DFT-PBEsol gives hexagonal Sc₃RuAl₃Sn₂ (P6̄2m) a formation enthalpy of -0.7 eV atom⁻¹.
DFT-r2SCAN gives Mg2ZnBN3 (P63/mmc) a formation enthalpy of -0.9 eV atom⁻¹.
PET-OMat-S (machine-learned potential) gives tetragonal iron indium sulfide (FeIn₂S₄) (I4̄2m) a formation enthalpy of -0.5 eV atom⁻¹.
DFT-r2SCAN gives orthorhombic Nb₄Pd₈TlInGa₂ (Fmmm) a formation enthalpy of -0.3 eV atom⁻¹.
SevenNet-0 (machine-learned potential) gives Ba2SrMg (P4/mmm) a formation enthalpy of -0.1 eV atom⁻¹.
DFT-r2SCAN predicts that Zr3Sb4 (I4/mmm) has a formation enthalpy of -0.6 eV atom⁻¹.
r²SCAN+rVV10 gives BaMnF4 (Cmc21) (remark: not the ground state; doubtful: it includes the strain energy of another functional's geometry) a formation enthalpy of -3.6 eV atom⁻¹.
DFT-r2SCAN predicts that orthorhombic ZrTi₅NbBi (Amm2) has a formation enthalpy of 0.0 eV atom⁻¹.
OFR2 predicts that tetragonal MnAgAl₂ (P4/mmm) (remark: doubtful: it includes the strain energy of another functional's geometry) has a formation enthalpy of -0.2 eV atom⁻¹.
DFT-r2SCAN gives rhombohedral CoO₈Cl₂ (R3̄) (remark: doubtful: it includes the strain energy of another functional's geometry) a formation enthalpy of -0.1 eV atom⁻¹.
SevenNet-0 (machine-learned potential) gives orthorhombic Sr₂PdSn₃ (Fmmm) a formation enthalpy of -0.7 eV atom⁻¹.
r²SCAN+D3(BJ) predicts that Bi6Se2S4Te3 (Cm) has a formation enthalpy of -0.4 eV atom⁻¹.
DFT-r2SCAN gives tetragonal AgCu₂MnSe₄ (I4̄2m) (remark: doubtful: it includes the strain energy of another functional's geometry) a formation enthalpy of -0.3 eV atom⁻¹.
DFT-PBEsol predicts that HfZrCTe (P-3m1) has a formation enthalpy of -1.0 eV atom⁻¹.
rVV10 predicts that monoclinic Mg₂NiBr₆ (C2/m) has a formation enthalpy of -1.4 eV atom⁻¹.
DFT-r2SCAN predicts that monoclinic In₂Al₃GaP₆ (Cm) has a formation enthalpy of -0.4 eV atom⁻¹.